RuCuZn2 (P42/mmc) was studied in PBEsol+DMFT, where its max. long-lived d moment (PM state) equals 0.429 Bohr magnetons, its max. instantaneous d moment equals 1.463 Bohr magnetons and its quasiparticle mass renormalisation equals 1.381. rhombohedral Ag3Au3O4 (R-3m, #166) (uniaxial strain ∥ [0001]: +2.4%) was studied in r²SCAN, where its average DOS within approximately ±0.2 eV of the Fermi level equals 0.707 states/eV per atom, its energy difference ΔE with respect to the unstrained lattice equals 1.263 meV/atom and its σ_uniaxial (tensile > 0) equals 1.185 GPa. tetragonal Au4Pd4Ge (I4/mmm, #139) was studied in OFR2, where its average DOS within approximately ±0.2 eV of the Fermi level equals 0.399 states/eV per atom. BaAlInPo4 (P4222) was studied in HSE, where its E_onset (α = 10 μm⁻¹) equals 2.220 eV, its optical reflectance for 589 nm light equals 34.78 %, its refractive index n (λ = 589 nm) equals 3.863, its optical extinction coefficient at a wavelength of 589 nm equals 0.207, its refractive index n (λ = 193 nm) equals 1.326 and its optical extinction coefficient at a wavelength of 193 nm equals 2.087.